Simulation summary

We ran PBEsol+D3 on a freestanding sheet of SnPbI₄ (space group P2/m) (3 layers) and found that its ionization energy is 5.9 eV.
We ran SCAN on substitutional Zn on the Pt site in L12 Au₃Pt (1 in 8) and found that its density of states within about 0.4 eV of the Fermi level is 0.351 states/eV per atom.
When the (100) Sn₂SSe surface (space group Pmn2₁) (4.1 Å film) is calculated with RPBE (remark: doubtful: it includes the strain energy of another functional's geometry), the surface energy is 0.0 J/m2.
We ran PBE+D3(BJ) on the (010) surface of LiAuAsCl (space group Pmmn) (14.3 Å film) and found that its work function is 4.8 eV.
When CuAgTi₂ (space group P4mm) is calculated with PBEsol, the lattice constant a is 3.154 Å and the lattice constant c is 6.077 Å.
When a neutral Se vacancy in a sheet of Ga₂SeS (36-atom cell) is calculated with r2SCAN (remark: doubtful), the ionization energy is 5.7 eV.
We ran PBE on a slab cut parallel to the (311) plane of AuGe₂ (about 8 Å thick, with In for the outermost Ge) and found that its calculated band gap is 0.0 eV.
We ran r2SCAN on a sheet of SnO (space group Pmn21) (2 layers) and found that its ionization energy is 5.5 eV. In the lab, SnO (P4/nmm) shows an ionisation energy of 4.65 eV (film, p-type, measured in air, photoelectron spectroscopy in air).
We ran PBE on SnLi (space group P2/m) and found that its energy of formation is -0.3 eV/atom. Experimentally, SnLi (ζ) has a formation enthalpy of -70.2 kJ/mol.
When ZrHfN₂ (space group P4/mmm) is calculated with PBEsol, the bulk modulus is 281 GPa.
We ran PBE on the (0001) SnMn₃ surface (space group P6₃/mmc) (8.6 Å film) and found that its net moment is 1.7 μB/atom.
When a sheet of VPBr (space group P63mc) (2 layers) is calculated with PBE+D3(BJ), the net moment is 0.1 μB/atom.
When substitutional P on the Si site (site 5 of 5) in Ge₇Si₅ (space group P3m1) (5% P) is calculated with r2SCAN, the lattice constant a is 3.924 Å, the lattice constant c is 19.38 Å, the mean distance from the doped site to its 4 nearest neighbours is 2.424 Å and the change in volume per atom is -0.001 %.
We ran PBE on the (001) surface of alpha-MgH2 (space group P42/mnm) (9.0 Å film) and found that its surface energy is 0.7 J/m2.
We ran LDA on substitutional Br on the S site (4-fold site) in covellite CuS (16.7% Br) (remark: doubtful) and found that its density of states within about 0.4 eV of the Fermi level is 0.567 states/eV per atom.
When Ge₃SnSi₂N₈ (space group Pm) is calculated with PBEsol, the volume is 12 Å³/atom.
We ran r2SCAN on the (100) SnZrSr₂O₆ surface (space group P4/mbm) (8.7 Å film) and found that its electron affinity is 3.3 eV.
We ran HSE03 on the (111) surface of diamond-cubic Ge (space group Fd-3m) (16.6 Å film, hydrogen-capped) and found that its electron affinity is 4.0 eV.
When GeSiCSn (space group P3m1) is calculated with PBE, the density of states within about 0.2 eV of the Fermi level is 0.059 states/eV per atom.
When the (0001) Te-I surface (11.9 Å film) is calculated with PBE (remark: doubtful), the mean distance to the nearest neighbour is 3.104 Å, the distance between the film's outermost nuclei is 9.441 Å and the shortest distance between two atoms is 3.103 Å.
We ran PBEsol on a slab cut parallel to the (110) plane of NbO (about 8 Å thick, with W for the outermost Nb) and found that its work function is 4.5 eV.
We ran PBEsol on Mn₂CaTe₃ (space group P3̄m1) (remark: not the ground state) and found that its density of states within about 0.4 eV of the Fermi level is 0.392 states/eV per atom, its spin polarisation near the Fermi level is 3.47 % and its largest spin moment on one atom is 4.272 μB.
We ran PBEsol on Pd₂SiGe (space group Pmc2₁) and found that its volume is 15 Å³/atom.
We ran MACE-MPA-0+D3(BJ) (machine-learned potential) on substitutional Se on the N site in sinoite (Si₂N₂O) (1 in 12) and found that its substitution energy is 4.5 eV.